DFT results

A surface Co atom (bonded to 7 Si, and to Ti of the adsorbate; 0.4 Å below the adsorbate-free surface's top heavy atom) beside intact adsorbed TiCl4 on clean CoSi2(111) surface with Si–Co–Si trilayer termination (θ = 0.91 nm⁻²) was studied in RPBE ΔSCF on r2SCAN+rVV10 geometries (remark: its lab check passed, but had no case like this; at best metastable, as a reacted form is lower), where its core-level Co 2p3/2 binding-energy shift (relative to the substrate's own line) equals 0.19 eV.

Within RPBE ΔSCF on r2SCAN+rVV10 geometries, a surface Co atom (bonded to H and 9 Co; level with the adsorbate-free surface's top heavy atom; one of 4 alike) beside reacted H2S (split into S (on Co) and 2 × H (on Co)) on Co(0001) (clean surface) (θ = 1.19 nm⁻²) (remark: other products may be lower; about the mean of a spin-split line) is found to have a core-level Co 2p3/2 binding-energy shift (relative to the substrate's own line) of -0.13 eV.